Calculated properties

We ran r2SCAN on rhombohedral CuIr2Ba [#160] (-3.6% (0001) biaxial strain) and found that its lowest optical-branch frequency at the BZ center (negative for an imaginary mode) is 58.19 cm-1.
We ran r2SCAN on orthorhombic HfCdAg2Se2Te2 [#42] and found that its lowest optical-branch frequency at the BZ center (negative for an imaginary mode) is 26.97 cm-1.
We ran HSE06 on monoclinic GeSiCSn [#9] and found that its lowest optical-branch frequency at the BZ center (negative for an imaginary mode) is 102.3 cm-1.
We ran PBEsol on orthorhombic PdZrGeSi [#31] and found that its lowest optical-branch frequency at the BZ center (negative for an imaginary mode) is 67.29 cm-1.
We ran r2SCAN on cubic Tl2PdF6 [#225] (uniaxial [110] strain of -2.25%, laterally clamped) and found that its lowest optical-branch frequency at the BZ center (negative for an imaginary mode) is 46.17 cm-1, its ⟨ε_∞⟩ is 3.039 and its direction-averaged n(0) is 1.743.
We ran r2SCAN on PtAu3 [P4/mmm] (on the lattice of NiAu3) and found that its lowest optical-branch frequency at the BZ center (negative for an imaginary mode) is 91.06 cm-1.
We ran PET-MAD-S 1.6 (machine-learned potential) on monoclinic GaLu3C2F4 [#8] and found that its lowest optical-branch frequency at the BZ center (negative for an imaginary mode) is -68.37 cm-1.
We ran PET-OMat-S+D3(BJ) (machine-learned potential) on tetragonal PbCdAs2 [#122] (remark: metallic, and in good metals electrons carry most of the heat; the lattice part leaves out scattering by electrons, so may be too high) and found that its lowest optical-branch frequency at the BZ center (negative for an imaginary mode) is 18.75 cm-1, its average lattice thermal conductivity at 300 K is 3.575 W/m-K, its κ_L perpendicular to c at 300 K is 3.616 W/m-K, its κ_L along the c axis at 300 K is 3.493 W/m-K and its isotropic average of the lattice thermal conductivity tensor at 300 K in the absence of isotopic disorder is 3.603 W/m-K.
When 3R-CuScO2 is calculated with HSE06, the lowest optical-branch frequency at the BZ center (negative for an imaginary mode) is 139.6 cm-1.
When antifluorite Mg2Si is calculated with PBEsol+D3(BJ), the lowest optical-branch frequency at the BZ center (negative for an imaginary mode) is 289.7 cm-1.
We ran PET-MAD-S 1.6 (machine-learned potential) on rhombohedral PbLiF3 [#160] and found that its lowest optical-branch frequency at the BZ center (negative for an imaginary mode) is 64.88 cm-1.
When tetragonal zircon BiVO4 [I41/amd] (+1.6% uniaxial strain along [100]) is calculated with r2SCAN, the lowest optical-branch frequency at the BZ center (negative for an imaginary mode) is 46.41 cm-1.
We ran HSE06 on TiCu4 [I4/m] and found that its lowest optical-branch frequency at the BZ center (negative for an imaginary mode) is 157.9 cm-1.
We ran r2SCAN on SrCu2SiS4 [I-42m] and found that its lowest optical-branch frequency at the BZ center (negative for an imaginary mode) is 57.50 cm-1, its average lattice thermal conductivity at 300 K is 1.030 W/m-K, its κ_L perpendicular to c at 300 K is 1.153 W/m-K, its κ_L along the c axis at 300 K is 0.782 W/m-K and its isotropic average of the lattice thermal conductivity tensor at 300 K in the absence of isotopic disorder is 1.031 W/m-K.
When trigonal SnSi6C [#156] (under 15 GPa) is calculated with PBEsol, the lowest optical-branch frequency at the BZ center (negative for an imaginary mode) is -46.70 cm-1.
We ran GAM on tetragonal BiCa4Te2Br [#139] and found that its lowest optical-branch frequency at the BZ center (negative for an imaginary mode) is 46.35 cm-1.